First-principles data

HSE06@PBE gives SrTaNO₂ in C2/m a calculated VBM–CBM gap of 2.50 eV. When SrTaNO2 (perovskite, I4/mcm) is measured, the optical gap is 2.1 eV (powder, 298 K, diffuse reflectance onset).

DFT-HSE06 predicts that rock-salt lead monosulfide has a calculated VBM–CBM gap of 0.78 eV. Experiment gives it a band gap of 0.42 eV (NaCl type, 300 K, direct).

DFT-PBEsol gives ordered Sc₀.₅Ga₀.₅N in R3̄m (-3% uniaxial strain along [11-20]) (remark: doubtful) a directional harmonic mean hole mass ⟨1/mh*⟩⁻¹ of 0.704 m_e.

PET-MAD-S 1.6 (machine-learned potential) predicts that Th₃B₂C₃ in P2/m (+1% uniaxial strain along [001]) has a volume per atom of 15.7 A^3/atom.